Simulation summary

Sn3Sc5 (space group #193)
functional: r2SCAN meta-GGA
ρλ figure of merit along the worst transport axis: 39.7 ×10⁻¹⁶ Ω m²

ScZr8 (space group I4/mmm)
functional: r2SCAN meta-GGA
ρλ figure of merit along the worst transport axis: 9.70 ×10⁻¹⁶ Ω m²

ScNi2Ge (space group Cmcm)
functional: r2SCAN meta-GGA
ρλ figure of merit along the worst transport axis: 34.1 ×10⁻¹⁶ Ω m²

Zn6Pt3La2 (space group #189)
functional: r2SCAN meta-GGA
ρλ figure of merit along the worst transport axis: 24.9 ×10⁻¹⁶ Ω m²

AlCa4Si3 (space group #25)
functional: r2SCAN meta-GGA
ρλ figure of merit along the worst transport axis: 358 ×10⁻¹⁶ Ω m²

GaNbSb (space group #129)
functional: r2SCAN meta-GGA
ρλ figure of merit along the worst transport axis: 52.0 ×10⁻¹⁶ Ω m²

InNbTa2 (space group #123)
functional: r2SCAN meta-GGA
ρλ figure of merit along the worst transport axis: 22.7 ×10⁻¹⁶ Ω m²

In2Pd3Ti (space group #65)
functional: r2SCAN meta-GGA
ρλ figure of merit along the worst transport axis: 43.6 ×10⁻¹⁶ Ω m²

GaMg3Ba2 (space group #166)
functional: r2SCAN meta-GGA
ρλ figure of merit along the worst transport axis: 21.2 ×10⁻¹⁶ Ω m²

TiS (space group #109)
functional: r2SCAN meta-GGA
ρλ figure of merit along the worst transport axis: 649 ×10⁻¹⁶ Ω m²

Rh6BaB4 (space group #191)
functional: r2SCAN meta-GGA
ρλ figure of merit along the worst transport axis: 25.4 ×10⁻¹⁶ Ω m²

SnHf2 (space group #65)
functional: r2SCAN meta-GGA
ρλ figure of merit along the worst transport axis: 21.1 ×10⁻¹⁶ Ω m²

Y3CTe2 (space group #71)
functional: r²SCAN+rVV10
ρλ figure of merit along the worst transport axis: 65.5 ×10⁻¹⁶ Ω m²

La3Pt4P4 (space group Immm)
functional: r2SCAN meta-GGA
ρλ figure of merit along the worst transport axis: 75.5 ×10⁻¹⁶ Ω m²

AgPtSc (space group #63)
functional: r2SCAN meta-GGA
ρλ figure of merit along the worst transport axis: 38.8 ×10⁻¹⁶ Ω m²

Ga3NiLa2 (space group #8)
functional: r2SCAN meta-GGA
ρλ figure of merit along the worst transport axis: 23.1 ×10⁻¹⁶ Ω m²

La3CaC (space group #14)
functional: r2SCAN meta-GGA
ρλ figure of merit along the worst transport axis: 74.6 ×10⁻¹⁶ Ω m²
transport spin polarisation: 56 %

PdCu4Zn15 (space group P4/mmm)
functional: r2SCAN meta-GGA
ρλ figure of merit along the worst transport axis: 10.9 ×10⁻¹⁶ Ω m²

Fe2SrAsN (space group #63)
functional: r2SCAN meta-GGA
ρλ figure of merit along the worst transport axis: 413 ×10⁻¹⁶ Ω m²

LaScRuGe2 (space group I-4m2)
functional: r2SCAN meta-GGA
ρλ figure of merit along the worst transport axis: 26.8 ×10⁻¹⁶ Ω m²

NiGeTe (space group #31)
functional: r2SCAN meta-GGA
ρλ figure of merit along the worst transport axis: 27.5 ×10⁻¹⁶ Ω m²

Bi3SnPd12 (space group #123)
functional: r2SCAN meta-GGA
ρλ figure of merit along the worst transport axis: 21.8 ×10⁻¹⁶ Ω m²

Ga5Y4Ge2 (space group #10)
functional: r2SCAN meta-GGA
ρλ figure of merit along the worst transport axis: 21.4 ×10⁻¹⁶ Ω m²

AuPtY2 (space group #26)
functional: r2SCAN meta-GGA
ρλ figure of merit along the worst transport axis: 24.7 ×10⁻¹⁶ Ω m²

Y3NiAl5 (space group P-62m)
functional: r2SCAN meta-GGA
ρλ figure of merit along the worst transport axis: 29.6 ×10⁻¹⁶ Ω m²

Fe6MnP4 (space group #187)
functional: r2SCAN meta-GGA
ρλ figure of merit along the worst transport axis: 24.9 ×10⁻¹⁶ Ω m²
transport spin polarisation: 51 %

Sc2PtCu2AuAl2 (space group P-4m2)
functional: r2SCAN meta-GGA
ρλ figure of merit along the worst transport axis: 12.9 ×10⁻¹⁶ Ω m²

Ga7Mn5Sc (space group #44)
functional: r2SCAN meta-GGA
ρλ figure of merit along the worst transport axis: 44.0 ×10⁻¹⁶ Ω m²

BiPdMg4 (space group #15)
functional: r2SCAN meta-GGA
ρλ figure of merit along the worst transport axis: 32.4 ×10⁻¹⁶ Ω m²

IrBa4I2Br (space group #10)
functional: r²SCAN+rVV10
ρλ figure of merit along the worst transport axis: 195 ×10⁻¹⁶ Ω m²

Al2ZnNb (space group #119)
functional: r2SCAN meta-GGA
ρλ figure of merit along the worst transport axis: 16.3 ×10⁻¹⁶ Ω m²

Fe6GeB2 (space group #71)
functional: r2SCAN meta-GGA
ρλ figure of merit along the worst transport axis: 15.9 ×10⁻¹⁶ Ω m²
transport spin polarisation: 65 %